First-principles data

OH-terminated α-cristobalite SiO2(101) with 4.9 single Si-OH groups per nm², band of the O-H stretch of hydrogen-bonded OH bonded to Si (the lower in wavenumber of 2 such; one mode per cell) at the reacting site after the step Sn-O-H* + HfCl4 → Sn-O-HfCl3* + HCl (earlier: SnCl4 binds at O-H and loses Cl as HCl, then H2O replaces the grafted group's Cl with OH, releasing HCl (three times)), A_cell = 1.6 nm²
functional: GGA-PBEsol
remark: the product may have lower forms
mean length of the stretching bonds: 0.989 Å